DFT results

## Ba2Ni7F18 in P-1, at 300 K
r²SCAN+U results
lattice thermal conductivity κ_L of an individual 100 nm crystallite along the a axis: 2.2 W/(m K)
intragrain lattice thermal conductivity along b for a grain size of 100 nm: 2.3 W/(m K)
c-axis κ_ph within one 100 nm crystallite: 2.4 W/(m K)

## Zn2GaSbO6 in R3
r²SCAN results
remark: without LO-TO splitting
highest phonon wavenumber at q = 0 (without LO–TO splitting): 717 cm⁻¹

## liberite (lithium beryllium silicate), 300 K
r²SCAN results
percentage ratio of third-order to harmonic forces under classical thermal sampling: 15
% of heat-carrying phonon scattering from 4ph processes: 3
Wigner coherence term as a percentage of total κ_L: 2

## trigonal BaSrAg2As2 in No. 164
r²SCAN+rVV10 results
remark: without LO-TO splitting
highest phonon wavenumber at q = 0 (without LO–TO splitting): 173 cm⁻¹

## monoclinic In2AlAsSe3 in No. 8
r²SCAN+rVV10 and r²SCAN results
stiffness coefficient c46: 5.7 GPa

## LaCrGe3 in P63/mmc
r²SCAN results
vibrational contribution to the free energy at 50 K: 28 meV atom⁻¹
vibrational contribution to the free energy at 100 K: 24 meV atom⁻¹
vibrational contribution to the free energy at 200 K: 4 meV atom⁻¹
vibrational contribution to the free energy at 298 K: -27 meV atom⁻¹
vibrational contribution to the free energy at 600 K: -166 meV atom⁻¹
vibrational contribution to the free energy at 1000 K: -410 meV atom⁻¹

## monoclinic Al2(PO4)(OH)3 in No. 12, electrons
HSE06 + spin-orbit coupling results
thermoelectric power at 600 K and a carrier density of 1e+18 cm⁻³: -490 uV/K
thermoelectric power at 600 K and a carrier density of 1e+19 cm⁻³: -294 uV/K
thermoelectric power at 600 K and a carrier density of 1e+20 cm⁻³: -121 uV/K

## hexagonal LiTbGe in No. 189
HSE06 results
300 K intrinsic carrier concentration: 2.5e+19 cm⁻³
600 K intrinsic carrier concentration: 5.2e+19 cm⁻³
900 K intrinsic carrier concentration: 9.4e+19 cm⁻³